clean Ru(0001) surface, H2O adsorbed on a full inhibitor layer of bis(dimethylamino)dimethylsilane (bound by SiMe2(NMe2)2 → SiC6H17N2* + ½ H2; 1.9 per nm²), 1.57 nm² supercell, gas pressure 10 Pa; transition-state theory on optB88-vdW//r2SCAN+rVV10 (remark: r2SCAN+rVV10 missed its lab check on layers' densities and losses; the reference surface relaxed to a lower form); log10 of the equilibrium fractional coverage of the molecular (non-dissociated) precursor state at 250 °C, ignoring its reactions -7.4
α-cristobalite SiO₂(101) surface with 4.9 single silanol groups per nm², band of the bend of CH bonded to two C and Ru (mixed with the skeletal bend at CH bonded to two C and Ru; the 5th highest in wavenumber of 5 such; 6 modes per cell) at the reacting site after the step O-H* + Ru(EtCp)(dmpd) → O-Ru(EtCp)* + Hdmpd (dmpd = 2,4-dimethylpentadienyl), cell area 1.6 nm²; DFT-PBEsol (remark: such values missed their lab check in r2SCAN+rVV10; the product may have lower forms); mean harmonic wavenumber weighted by IR intensity 820 cm^-1
CSi (01-12) surface in P6₃mc, 4H polytype, 16.5 Å slab, relaxed in the 1×1 cell, a cut that shares one atomic plane's atoms between the two sides, with C outermost on both sides, on one of the slab's two faces, for the C atom 1.46 Å below the outermost atom; DFT (r2SCAN) (remark: may depend on the slab's thickness); outward displacement from the ideal bulk position 0.09 angstrom; displacement parallel to the surface from the ideal bulk site 0.09 angstrom; Bader effective charge Q -2.69 e; shortest C-Si interatomic distance 1.893 angstrom; magnetic moment on the atom 0.06 μB
wurtzite ZnO with Mg on 16.7% of the cation sites, (0001) film at -1% biaxial strain, one quasi-random Zn40Mg8O48 cell; DFT (r2SCAN) (remark: not checked against measurements); electromechanical coupling coefficient k_t² 7.3 %
Si(111), with one F on each top Si atom, etch step (*Si)3Si• + SF4(g) → (*Si)3SiF + SF3(g) (the dangling bond taking F from SF4), 1.15 nm² cell; r2SCAN+rVV10 (remark: this method missed its lab check on barriers; semilocal DFT tends to lower or remove radicals' barriers); activation energy from the adsorbed state 0.15 eV; energy of the transition state relative to the isolated reactants -0.21 eV; reverse barrier from the adsorbed products 1.55 eV; overall activation energy with desorption included, taken as the largest climb from any state to a later one 0.16 eV
monoclinic HfO2 in P21/c, interstitial C, net spin 1 μB at charge -1 and 0 μB at charge -2, in a metastable form at charge -1; DFT (r2SCAN) (remark: one charge is never the lowest (negative U); such values missed their lab check); emission bandwidth at 0 K for electron capture by a center of charge -1 0.50 eV
gaseous Si3H8, 10 Pa in 100 Pa of N2; unimolecular rate theory on ωB97M(2)//PBE0-D3(BJ) (remark: the same calculation in ωB97M-V missed its lab check on main-group rates); log10 of the upper limit to the total single-step unimolecular decomposition rate in s⁻¹ at 100 °C -13.5; log10 of the upper limit to the total single-step unimolecular decomposition rate in s⁻¹ at 200 °C -6.9; log10 of the upper limit to the total single-step unimolecular decomposition rate in s⁻¹ at 300 °C -2.7; log10 of the upper limit to the total single-step unimolecular decomposition rate in s⁻¹ at 400 °C 0.3; minimum possible temperature for the overall single-step unimolecular decomposition rate to reach 0.01 s⁻¹ 320 °C
aqueous GeCl2(OH)-OGeH3, before any attack on the bond shown by the dash; B3LYP-D4/C-PCM; Ge-O bond distance (bond to the leaving group) 1.736 angstrom
gas-phase reaction Hf(OMe)4(CO) → Hf(OMe)4 + CO; CCSD(T)//PBE0-D3(BJ) (remark: not checked against measurements); bond dissociation enthalpy (BDE) at 298 K 5.0 kJ mol⁻¹
bare α-Al2O3(0001), surface O atom (bonded to 5 Al; 2.2 Å below the adsorbate-free surface's top heavy atom; one of 2 alike) beside reacted ZrCp(NMe2)3 (split into C6H18N3Zr (on Al and O) and C5H5 (on Al)), coverage 0.73 per nm²; r2SCAN on r2SCAN+rVV10 geometries (remark: other products may be lower); Bader charge on O in the ground state -1.70 e; O Bader charge (core-hole state, incl. hole charge) -0.99 e; spread of the O 1s initial-state shifts across like atoms (highest minus lowest) 0.27 eV
an isolated pair of neutral Cu and Se atoms, lowest electronic state found, relative to the separate atoms; scalar-relativistic PBE0 (remark: not checked against measurements); energy relative to the separated atoms at R = 0.25 Å 10055.8 eV; energy relative to the separated atoms at R = 0.3 Å 6639.7 eV; energy relative to the separated atoms at R = 0.35 Å 4388.0 eV; energy relative to the separated atoms at R = 0.4 Å 2996.4 eV; energy relative to the separated atoms at R = 0.45 Å 2132.1 eV; energy relative to the separated atoms at R = 0.5 Å 1560.8 eV
Al₄C₆Zr₃ in R-3m, at the r2SCAN equilibrium geometry; r2SCAN+SOC; ballistic-limit conductance per cross-sectional area, current crossing the (0001) plane 0.0727 ×10¹⁵ S/m²; ballistic-limit conductance per cross-sectional area, current crossing the (10-10) plane 0.243 ×10¹⁵ S/m²; ballistic-limit conductance per cross-sectional area, current crossing the (11-20) plane 0.248 ×10¹⁵ S/m²; ballistic-limit conductance per cross-sectional area, current crossing the (10-11) plane 0.242 ×10¹⁵ S/m²
SiClBr⁻ formation by electron attachment to gas-phase SiClBrI with loss of a neutral iodine atom; B2GP-PLYP-D3(BJ)//ωB97X-D3(BJ) (remark: not checked against measurements); thermochemical threshold at 0 K 0.17 eV
an isolated pair of neutral Mg and Sn atoms, lowest electronic state found, spin-unrestricted; scalar-relativistic MP2 (remark: unlike r2SCAN's); number of excess majority-spin electrons at a distance of 0.9 Å 0.00
HfO₂:(Ta,N) in the polar Pca2₁ phase, 6.25% cation-site Ta and 3.12% anion-site N, 0 GPa, Hf₃₀Ta₂O₆₂N₂ quasirandom supercell, single configuration; hybrid DFT (HSE06) (remark: not checked against measurements); calculated energy gap (counting any defect levels) 5.07 eV
SiCl₃ adsorbate on Mo(111); optB88-vdW//rev-vdW-DF2 (remark: the same calculation in rev-vdW-DF2 missed its lab check; some starts fell apart, so it may be short-lived); formation energy w.r.t. HCl(g) + SiH₄(g) + H₂(g) -5.11 eV